Calculated properties

Sn6SiO8 (F-43m), germanium-on-tin substitution, 16.7% Ge
functional: HSE
theoretical widest gap near the Fermi level: 2.382 eV
theoretical gap between filled and empty levels: 2.382 eV

Mg2CdZn3S6 (Cm)
functional: r²SCAN0
theoretical widest gap near the Fermi level: 4.353 eV
theoretical gap between filled and empty levels: 4.353 eV